P1 W1 [No. 186] by MACE-MPA-0 (machine-learned potential) => E − E(WC-type) 371.7 meV atom⁻¹
Ge1 Ru2 Si1 [No. 4], -3% biaxial strain in the (001) plane, other dimensions held by SevenNet-l3i5+D3(BJ) (machine-learned potential) => ΔE vs. the undeformed cell 35.69 meV atom⁻¹, avg. in-plane stress (+ = tension) -16.14 GPa